| Formula | Space group | Method | Result |
|---|---|---|---|
| Lu1 Pr1 Se3 | Cmcm | r²SCAN+rVV10 | electron effective mass m$_e$* along the a direction 0.38 m0; electron effective mass along the c axis 0.62 m0; electron effective mass along b 0.78 m0 |
| BeZnSi2As4 | I-4 | DFT-r2SCAN | m$_n$* parallel to the (001) plane 0.37 m0; electron effective mass along the c axis 0.31 m0 |
| C$_{18}$H$_{14}$FNO$_3$S | P-1 | r²SCAN+rVV10 | m$_e$* (30° from a*) 4.8 m0; conduction-band effective mass at 14° from the c axis 9.5 m0; electron effective mass m* along a direction tilted 11° from the reciprocal axis b* 20 m0 |
| Ca3 N2 | P-3m1 | DFT-r2SCAN | m$_n$* parallel to the (001) plane 0.87 m0; electron effective mass along the c axis 2.4 m0 |